Simulation summary

reaction Hf(MeCp)(NH2)* → Hf(MeCp)* + NH2* on Hf/N-terminated HfN(100); rev-vdW-DF2; Hf-N bond length in the transition state (breaking bond) 3.22 Å; imaginary frequency of the transition state (magnitude, rigid slab) 207 cm⁻¹; net charge on the adsorbate at the saddle point (Bader partitioning) -0.32 e; ZPE difference between transition state and initial state 0.00 eV